DFT results

According to r²SCAN+rVV10, a free-standing Hf₀.₅Zr₀.₅O₂ slab (parent phase: monoclinic P21/c, orientation: (110), cation layers: 8) (alternating Hf and Zr planes, 3 H₂O adsorbed per 38 Å² cell on each surface) (remark: not checked against measurements; sensitive to the arrangement of H) has a mean bond length of OH bound to 3 cations (at the face with the lower vacuum level) of 2.27 Å, a mean Bader charge of OH bound to 3 cations (at the face with the lower vacuum level) of -0.69 e, a mean bond length of H2O bound to 1 cation (at the face with the lower vacuum level) of 2.20 Å and a mean Bader charge of H2O bound to 1 cation (at the face with the lower vacuum level) of -0.01 e.